DFT results

r2SCAN and r2SCAN+rVV10 gives Cs2HgSe2 [Pbam, #55] a highest polar LO phonon frequency of 272 cm^-1.

r2SCAN gives Ba3Bi2O6 [P-1, #2] a highest polar LO phonon frequency of 639 cm^-1.

r2SCAN and r2SCAN+rVV10 gives Sr2MgP2 [Cmc21, #36] a highest polar LO phonon frequency of 375 cm^-1.

r2SCAN+U+rVV10 and HSE06 gives fluckite CaMn(HAsO4)2·2H2O a highest polar LO phonon frequency of 3666 cm^-1.

r2SCAN and r2SCAN+rVV10 predicts that Sr2ZnAs2 [Ibam, #72] has a highest polar LO phonon frequency of 219 cm^-1.

r2SCAN and r2SCAN+rVV10 gives Te2SeO7 [Pmn21, #31] a highest polar LO phonon frequency of 933 cm^-1.

r2SCAN predicts that Ca2CuZn2P3 [P63/mmc] has a highest polar LO phonon frequency of 335 cm^-1.

r2SCAN predicts that GaAl3O6 [R-3] has a highest polar LO phonon frequency of 857 cm^-1.